[HSE06 on r²SCAN geometries] reduced-density amorphous InGaZnO4 (ρ = 5.24 g cm⁻³), Zn atom (bonded to 3 O and 1 H; to 4 O without the defect; 1.75 Å from the defect) at interstitial H (charge -1; as H on metal; nearest metals Ga at 1.6 Å, Zn at 1.7 Å, In at 3.3 Å, Ga at 3.4 Å and In at 3.4 Å) (remark: such values missed their lab check; a learned potential made the glass; usually not the lowest form at this charge): zinc-67 quadrupolar coupling C_Q = -21.1 MHz